DFT results

When a neutral vacant Si site (12-fold site) in Mn$_{6}$B$_{2}$Si (space group Immm, orthorhombic) (36-atom cell, μ$_{i}$ = μ$_{i}$(pure element)) is calculated with r2SCAN+rVV10 (remark: doubtful: the cells may be in different spin or electronic states, so their differences needn't come from the stated change), the E$_{f}$ is -0.2 eV.
When a Rh atom occupying a Cu lattice site in chalcopyrite copper indium sulfide (space group I$\bar{4}$2d, tetragonal) (substitution level 1/8) is calculated with r2SCAN (remark: doubtful: the run may have ended in a false, metastable or unconverged electronic or spin state), the energy of substitution is 1.7 eV.
We ran r2SCAN on Al$_{2}$Zr$_{2}$Hf$_{2}$C$_{5}$ (space group Cm, monoclinic) and found that its a is 5.847 Å, its b is 3.375 Å and its lattice parameter c is 15.01 Å.
We ran HSE06 on InCs$_{2}$Br$_{3}$Cl$_{2}$ (space group Cm, monoclinic) (remark: doubtful: this method may have relaxed the cell to another structure than the given one) and found that its calculated VBM–CBM gap is 4.3 eV.
We ran MS0 on a neutral Rh-on-Mg antisite in Ga$_{3}$Pd$_{2}$RhMg$_{3}$ (space group P$\bar{6}$2m, hexagonal) (periodic cell with 27 atoms) (remark: doubtful: the cells may differ in a second way, such as a distortion that only some of them made, so their differences needn't come from the stated change) and found that its near-Fermi-level density of states (DOS, window half-width ≈ 0.4 eV) is 0.341 states/eV per atom.
When Al$_{4}$GaSb$_{5}$ (space group I$\bar{4}$m2, tetragonal) is calculated with HSE03, the calculated direct band gap is 1.363 eV. Experiment gives Al0.8Ga0.2Sb (alloy, F-43m) a band gap of 1.49 eV (300 K, cast ingot, p-type 8.6e17 to 2.8e18 cm-3, optical).
We ran MACE-MPA-0 (machine-learned potential) on a neutral vacant Fe site (site 1 of 4) in Ni$_{2}$PtCo$_{3}$Fe$_{4}$ (space group Amm2, orthorhombic) (50-atom cell, μ$_{i}$ = μ$_{i}$(pure element)) and found that its E$_{f}$ is 1.7 eV.
We ran PET-OMat-S (machine-learned potential) on neutral C at an interstitial site in NiCo$_{2}$TiSi$_{2}$ (space group P2$_{1}$/m, monoclinic) (24-atom cell, μ$_{i}$ = μ$_{i}$(pure element)) and found that its E$_{f}$ is 0.9 eV.
We ran LDA on Gd2S3-type scandia (space group Pnma, orthorhombic) (remark: doubtful: it includes the strain energy of another functional's geometry) and found that its formation energy from the elements is -3.8 eV per atom. When Sc2O3 (cubic, Ia-3) is measured, the formation enthalpy is -1909 kJ/mol.
We ran r2SCAN on a Pb atom occupying a Ga lattice site in GaZnCoRh (space group F$\bar{4}$3m, cubic) (substitution level 1/8) and found that its a is 5.892 Å, its average distance from the impurity site to the 8 nearest atoms is 2.628 Å and its relative change in volume per atom is 2.441 %.
We ran r2SCAN on Sn$_{2}$CoFeCu (space group Pmma, orthorhombic) (remark: doubtful) and found that its formation energy from the elements is 0.1 eV per atom.
When a (010) slab of HgK$_{2}$Cl$_{4}$ (space group C2/m, monoclinic) (film thickness 4.2 Å) is calculated with WC (remark: doubtful: it includes the strain energy of another functional's geometry), the surface energy is 0.1 J m-2.
When a (11$\bar{2}$0)-oriented slab of TlScGeCl$_{6}$ (thickness: approx. 10 Å, indexing: ordered cell) is calculated with HSE06, the calculated VBM–CBM gap is 4.1 eV.
We ran r2SCAN+rVV10 on a (001) slab of perovskite calcium ruthenium trioxide (film thickness 10.6 Å) (remark: doubtful: the result may have an error that comes from the set-up or the analysis) and found that its max. atomic spin moment m$_{s}$ is 1.263 μB.
When a neutral vacant La site (next to 2 S, 1 Sb and 3 Se) in La$_{4}$SbSe$_{2}$S (space group Imma, orthorhombic) (periodic cell with 32 atoms) is calculated with r2SCAN, the near-Fermi-level density of states (DOS, window half-width ≈ 0.4 eV) is 0.458 states/eV per atom.
We ran r2SCAN on InNbTi$_{2}$ (space group Cmcm, orthorhombic) and found that its a is 6.249 Å, its b is 9.725 Å, its lattice parameter c is 4.764 Å, its calculated density is 6.962 g/cm^3, its average nearest-neighbor distance ⟨d$_{NN}$⟩ is 2.767 Å and its shortest interatomic contact is 2.743 Å.
We ran SG4 on a Sb atom occupying a Te lattice site (6-fold site) in Bi2Te3-type diindium tritelluride (space group R$\bar{3}$m, rhombohedral) (substitution level 1/21) (remark: doubtful: it includes the strain energy of another functional's geometry) and found that its energy of substitution is 0.6 eV.
When a neutral native Sr interstitial in CuSr$_{2}$O$_{2}$Cl (space group R$\bar{3}$m, rhombohedral) (periodic cell with 24 atoms) is calculated with r2SCAN, the largest host-atom relaxation distance is 0.897 Å.
When a 2D sheet of Bi$_{2}$Sb$_{2}$STe$_{5}$ (space group P2/m, monoclinic) (1 layer thick) is calculated with rVV10, the formation energy from the elements is -0.1 eV per atom.
We ran PET-OMat-S (machine-learned potential) on Sn$_{8}$GaTlZn$_{6}$Ba$_{4}$ (space group I$\bar{4}$2m, tetragonal) and found that its G$_{H}$ is 16.95 GPa, its Young's modulus E in the Hill approximation is 44.48 GPa, its highest phonon frequency at q = 0 for the cell used in the calculation is 170.9 1/cm, its mixing energy relative to Ba$_{2}$Zn$_{3}$GaSn$_{4}$ and Ba$_{2}$Zn$_{3}$TlSn$_{4}$ in the P$\bar{4}$m2 structure is -2.692 meV/atom, its Voigt-Reuss-Hill Poisson ratio ν$_{VRH}$ is 0.312 and its v$_{L}$ (polycrystal) is 3.085 km s⁻¹.
We ran TASK on Ag$_{3}$ICl$_{2}$Br$_{6}$ (space group C2/m, monoclinic) and found that its hole effective mass (harmonic mean over directions) is 1.170 m0.
We ran LDA on CuPdAgTa (space group P4/nmm, tetragonal) and found that its near-Fermi-level density of states (DOS, window half-width ≈ 0.4 eV) is 0.518 states/eV per atom.
We ran r2SCAN on a P atom occupying a Se lattice site in B4 magnesium selenide (substitution level 1/24) and found that its energy of substitution is 3.2 eV.
We ran r2SCAN+rVV10 on a (110) slab of MnW$_{3}$V$_{4}$ (space group P4/mmm, tetragonal) (film thickness 10.6 Å) and found that its surface energy is 3.5 J m-2.